r2SCAN+rVV10 run on clean TiC(100), reaction [C4H9S]* + Ru(tmm)(CO)3 → [C4H9S]Ru(tmm)(CO)2* + CO (Ru(tmm)(CO)3 = tricarbonyl(trimethylenemethane)ruthenium) at a full inhibitor layer of butanethiol (bound by BuSH → C4H9S* + H*; 2.5 per nm²), less one molecule per cell,, 1.21 nm² cell finished: r‡(Ru–S) for the reacting atoms = 3.29 Å, r‡(Ru–C) for the reacting atoms = 3.04 Å
r2SCAN+rVV10 run on clean TiN(100), reaction [C2H5S]* + Ru(EtCp)2 → EtCp* + [C2H5S]Ru(EtCp) (Ru(EtCp)2 = bis(ethylcyclopentadienyl)ruthenium) at a full inhibitor layer of diethyl sulfide (bound by Et2S → C2H5S* + C2H5*; 2.2 per nm²), 1.78 nm² cell (remark: an unconfirmed saddle) finished: r‡(Ru–S) for the reacting atoms = 2.74 Å, r‡(C–Ti) for the reacting atoms = 2.32 Å, transition-state Ru···C separation, minimum of 5 reacting pairs = 2.15 Å, longest reacting Ru–C distance at the TS (of 5) = 2.83 Å
r2SCAN+rVV10 run on a-Si3N4 slab terminated by NH2 (4.3 nm⁻²) and NH (4.3 nm⁻²), reaction [C2H5S2]* + Ru(tmm)(CO)3 → [C2H5S2]Ru(tmm)(CO)2* + CO (Ru(tmm)(CO)3 = tricarbonyl(trimethylenemethane)ruthenium) at a full inhibitor layer of 1,2-ethanedithiol (bound by ethanedithiol + NH2* → C2H5S2* + NH3; 3.4 per nm²), less one molecule per cell,, 1.16 nm² cell (remark: an unconfirmed saddle; one patch of a glass that a learned potential made; the reference layer relaxed to a lower form; the slab has a lower form) finished: r‡(Ru–S) for the reacting atoms = 3.04 Å, r‡(Ru–C) for the reacting atoms = 2.61 Å